Calculated properties

C6H13Cl2Fe2NO11 (Cc); r²SCAN+U+rVV10; ∂E_g/∂p: -28.5 meV/GPa; calculated bandgap volume deformation potential α_V: 0.53 eV; calculated V(∂E_g^dir/∂V): 0.51 eV; d(log moment)/d(log volume): 0.02; bulk modulus −V(∂P/∂V): 18.7 GPa
PtNiPoO₆ (No. 102); r²SCAN+U; formation enthalpy: -0.90 eV per atom
palladium monotelluride (PdTe) (No. 166); r²SCAN+rVV10; 4d-projected electron count per Pd site in the occupied bands: 9.2; Pd 4d-band center vs. E_F (occupied states): -3.28 eV; 5s-projected electron count per Te site in the occupied bands: 1.8; Te 5s-band center vs. E_F (occupied states): -11.56 eV; 5p-projected electron count per Te site in the occupied bands: 4.1; Te 5p-band center vs. E_F (occupied states): -3.34 eV
ZnAg₂Zr (No. 216); r2SCAN; mean Bader basin volume V_Bader of Zr: 15.0 Å3; mean Bader basin volume V_Bader of Ag: 19.3 Å3; mean Bader basin volume V_Bader of Zn: 16.4 Å3